Calculated properties

Compound; Space group; Case; Functional; Theoretical minimum vertical band gap [eV]; measured
Ca2AuN; Fm-3m; at 10 GPa; DFT-PBE; 0.662; -
MgSiO3 ilmenite; -; -; DFT-HSE06; 7.683; MgSiO3 (enstatite, Pbca): band gap 8.8 eV (300 K, normal-incidence specular reflectance)